Simulation summary

Compound  Symmetry  System  Theory  Result
Li4CaBi2  R-3m  -  Boltzmann transport at a constant relaxation time (r2SCAN's bands fitted to HSE06's, with spin-orbit coupling)  doping-optimized n-type power factor at 600 K for a 10 fs scattering time 38.9 μW/(cm K²); maximum n-type power factor along the best axis at 600 K (τ = 10 fs) 59.3 μW/(cm K²); maximum p-type power factor at 600 K (τ = 10 fs) 11.7 μW/(cm K²); maximum p-type power factor along the best axis at 600 K (τ = 10 fs) 12.3 μW/(cm K²); Seebeck coefficient α (no doping, 600 K) -7 μV K⁻¹; conductivity effective mass at an electron concentration of 10²⁰ cm⁻³ and 600 K 0.37 mₑ
chalcopyrite AgInS2  -  temperature: 600, doping: 18  a relaxation time of 10 fs in r2SCAN  doping-optimized n-type power factor at 600 K for a 10 fs scattering time 4.0 μW/(cm K²); maximum p-type power factor at 600 K (τ = 10 fs) 33.2 μW/(cm K²)
RbTaCl6  F-43m  temperature: 600, doping: 21  a relaxation time of 10 fs in r2SCAN  doping-optimized n-type power factor at 600 K for a 10 fs scattering time 39.9 μW/(cm K²); maximum p-type power factor at 600 K (τ = 10 fs) 41.6 μW/(cm K²)
Pb3Te2Br2  C2/m  -  Boltzmann transport at a constant relaxation time (r2SCAN's bands fitted to HSE06's, with spin-orbit coupling)  doping-optimized n-type power factor at 600 K for a 10 fs scattering time 10.1 μW/(cm K²); maximum n-type power factor along the best axis at 600 K (τ = 10 fs) 27.7 μW/(cm K²); maximum p-type power factor at 600 K (τ = 10 fs) 13.6 μW/(cm K²); maximum p-type power factor along the best axis at 600 K (τ = 10 fs) 31.1 μW/(cm K²); conductivity effective mass at an electron concentration of 10²⁰ cm⁻³ and 600 K 0.27 mₑ; Seebeck coefficient at 600 K and an electron concentration of 10²⁰ cm⁻³ in the constant relaxation time approximation -97 μV K⁻¹